First-principles data

DFT (r2SCAN) predicts that a Se atom occupying an O lattice site (Se<sub>O</sub>) in m-HfO<sub>2</sub> (O sublattice position coordinated by 3 Hf atoms, mean separation 2.08 Å, total spin magnetization 0 μB (charge state +4), 1 μB (charge state +3), metastable state of the +4 defect) (remark: it has rearranged away from the named sites; one charge is never the lowest (negative U); such values missed their lab check) has a reorganisation energy λ for q = +4, starting at the q = +3 equilibrium geometry of 1.51 eV, a Huang–Rhys factor on the q = +4 potential energy surface, starting from the q = +3 structure of 32, an effective harmonic phonon energy of the q = +4 potential energy curve in the +4/+3 configuration coordinate diagram of 42 meV, a reorganisation energy λ for q = +3, starting at the q = +4 equilibrium geometry of 1.81 eV, a Huang–Rhys factor on the q = +3 potential energy surface, starting from the q = +4 structure of 70 and an effective harmonic phonon energy of the q = +3 potential energy curve in the +4/+3 configuration coordinate diagram of 23 meV.